Computed values

Si at the (310)[001] Σ5 STGB of bcc Mo, replacing Mo, 6.37 solute atoms per nm² | LAK + Landauer transport (remark: the same calculation in r2SCAN missed its lab check on pure metals' clean boundaries; the solute changed the boundary's structure) | additional specific resistance due to the solute: 0.57 fΩ m² | areal resistance: 1.27 fΩ m² | average probability of electron reflection: 60.1 % | ballistic Landauer conductance per unit area: 0.4723 ×10¹⁵ S/m²